SnBrCl (P2₁/c)
functional: r2SCAN+rVV10
volume: 27.7 Å³ per atom

YAuSiH (P3̄m1)
functional: r2SCAN
density: 8.36 g/cm³
energy above competing phases: 9 meV/atom
states at Fermi level: 0.24 per eV per atom

CuAl (Pm-3m)
functional: r2SCAN, from the optical spectrum
plasma energy of the free electrons: 7.34 eV

Sc5Si3 (P63/mcm)
functional: PBE
magnetic moment: 0.00 μB per atom

CsNbMoO6 (Ima2)
functional: r2SCAN
static dielectric constant: 43.0

ThZr(CN₂)N₂ (P3m1)
functional: HSE06
computed least direct gap: 2.98 eV

potassium pentafluorotellurate (KTeF₅) (Cm)
functional: r2SCAN+rVV10
formation energy: -2.58 eV per atom

LuIn₈P₉S₃₆ (I4̄)
functional: HSE06
computed band gap: 3.10 eV